Na2CdSiSe4 (I-4)
functional: DFT (r2SCAN)
reciprocal of the direction-averaged inverse hole effective mass: 1.078 m0